Simulation summary

Q: What does r2SCAN+rVV10 with HSE06 band edges give for the hexagonal WS2(0001)/hexagonal MoS2(0001) interface?
A: The valence offset (film less substrate) is 0.230 eV and the conduction offset (film less substrate) is 0.288 eV.

Q: What does r2SCAN+rVV10 with HSE06 band edges give for R-3 BaSnF6(10-10) on Fd-3m Si(100)?
A: The valence offset (film less substrate) is -6.61 eV and the conduction offset (film less substrate) is 0.0284 eV.

Q: What does r2SCAN+rVV10 with HSE06 band edges give for the cubic KMgF3(100)/cubic GaAs(100) interface?
A: The valence offset (film less substrate) is -5.16 eV and the conduction offset (film less substrate) is 3.33 eV.

Task: estimate the r2SCAN+rVV10 with HSE06 band edges result for Fd-3m Ge(111) on P-3m1 La2O3(0001).
Answer: valence offset (film less substrate) 1.73 eV and conduction offset (film less substrate) -2.87 eV